Calculated properties

When the (001) facet of Pd4Au3Sn2 (C2/m) (8.4 Å slab) is calculated with DFT (PBEsol), the WF is 5.0 eV.
When the (11-20) facet of Ba2MgSn6 (P-3m1) (10.4 Å slab) is calculated with v2-sregTM, the WF is 3.9 eV.
When La9In3N2 (P-3m1) is calculated with r²SCAN+rVV10+SOC, the mean density of states in a window of roughly ±0.4 eV centred on EF is 0.810 states/eV per atom.
When the (110) surface of ZrCuGa (F-43m) (12.5 Å film) is calculated with DFT (PBEsol), the surface energy per unit area is 2.1 J m⁻².